[r2SCAN] K₂NaIrH₆ (space group #225), (110) facet, film thickness 5.7 Å: surface energy = 0.47 J/m²
[PBEsol] Sc5As4Se (space group I4/m), (110) surface, 18.1 Å film: surface energy = 1.26 J/m²
[HSE06] BaIn₃Bi₂ (space group #12), (110) facet, film thickness 10.6 Å (remark: doubtful: it includes the strain energy of another functional's geometry): surface energy = 0.34 J/m²
[PET-OMat-S (machine-learned potential)] Ni₈Sb (space group #139), (001) facet, film thickness 3.6 Å: surface energy = 1.89 J/m²